DFT results

Ca-Sc-Pt-Ga compound CaScPt2Ga4 (space group Amm2); r²SCAN; volume-normalised absorption cross-section of a small spherical particle in water over 400–700 nm 17 μm²/μm³; volume-normalised absorption cross-section of a small spherical particle in water over 700–1350 nm 6.1 μm²/μm³
La-Al compound LaAl4 (space group I4/mmm); r²SCAN; volume-normalised absorption cross-section of a small spherical particle in water over 400–700 nm 11 μm²/μm³; volume-normalised absorption cross-section of a small spherical particle in water over 700–1350 nm 4.3 μm²/μm³
lanthanum nickel palladium phosphide La2NiPdP2 (space group P-6m2); r²SCAN; volume-normalised absorption cross-section of a small spherical particle in water over 400–700 nm 15 μm²/μm³; volume-normalised absorption cross-section of a small spherical particle in water over 700–1350 nm 4.7 μm²/μm³
gold gallium silicide AuGaSi (space group C2/m); r²SCAN; volume-normalised absorption cross-section of a small spherical particle in water over 400–700 nm 13 μm²/μm³; volume-normalised absorption cross-section of a small spherical particle in water over 700–1350 nm 4.3 μm²/μm³
La-Au-In compound LaAu5In (space group P4/nmm); r²SCAN; volume-normalised absorption cross-section of a small spherical particle in water over 400–700 nm 18 μm²/μm³; volume-normalised absorption cross-section of a small spherical particle in water over 700–1350 nm 5.2 μm²/μm³
Y-Pd-Zn compound YPd7Zn5 (space group Imm2); r²SCAN; volume-normalised absorption cross-section of a small spherical particle in water over 400–700 nm 18 μm²/μm³; volume-normalised absorption cross-section of a small spherical particle in water over 700–1350 nm 5.0 μm²/μm³
Y-Cu-Zn compound YCu3Zn2 (space group P6/mmm); r²SCAN; volume-normalised absorption cross-section of a small spherical particle in water over 400–700 nm 32 μm²/μm³; volume-normalised absorption cross-section of a small spherical particle in water over 700–1350 nm 2.7 μm²/μm³
platinum rhodium silicide Pt2RhSi (space group C2/m); r²SCAN; volume-normalised absorption cross-section of a small spherical particle in water over 400–700 nm 12 μm²/μm³; volume-normalised absorption cross-section of a small spherical particle in water over 700–1350 nm 3.7 μm²/μm³
LaYSb (space group P4/nmm); r²SCAN+rVV10; volume-normalised absorption cross-section of a small spherical particle in water over 400–700 nm 14 μm²/μm³; volume-normalised absorption cross-section of a small spherical particle in water over 700–1350 nm 7.7 μm²/μm³
Ba-Ca-La-Ru compound BaCa2LaRu (space group P4/mmm); r²SCAN; volume-normalised absorption cross-section of a small spherical particle in water over 400–700 nm 30 μm²/μm³; volume-normalised absorption cross-section of a small spherical particle in water over 700–1350 nm 7.7 μm²/μm³
Ti4BiSb (space group I4mm); r²SCAN; volume-normalised absorption cross-section of a small spherical particle in water over 400–700 nm 15 μm²/μm³; volume-normalised absorption cross-section of a small spherical particle in water over 700–1350 nm 5.8 μm²/μm³
Ti4SnP2S (space group P-6m2); r²SCAN; volume-normalised absorption cross-section of a small spherical particle in water over 400–700 nm 18 μm²/μm³; volume-normalised absorption cross-section of a small spherical particle in water over 700–1350 nm 5.1 μm²/μm³
Ag-Au-Zn compound Ag4AuZn3 (space group Pmm2); r²SCAN; volume-normalised absorption cross-section of a small spherical particle in water over 400–700 nm 22 μm²/μm³; volume-normalised absorption cross-section of a small spherical particle in water over 700–1350 nm 2.0 μm²/μm³
silver gold fluoride AgAuF (space group P3m1); r²SCAN; volume-normalised absorption cross-section of a small spherical particle in water over 400–700 nm 21 μm²/μm³; volume-normalised absorption cross-section of a small spherical particle in water over 700–1350 nm 14 μm²/μm³
Ag-In-Sn compound Ag4In3Sn (space group Pmm2); r²SCAN; volume-normalised absorption cross-section of a small spherical particle in water over 400–700 nm 8.8 μm²/μm³; volume-normalised absorption cross-section of a small spherical particle in water over 700–1350 nm 2.3 μm²/μm³
lanthanum yttrium selenide LaY5Se6 (space group C2/m); r²SCAN; volume-normalised absorption cross-section of a small spherical particle in water over 400–700 nm 52 μm²/μm³; volume-normalised absorption cross-section of a small spherical particle in water over 700–1350 nm 6.5 μm²/μm³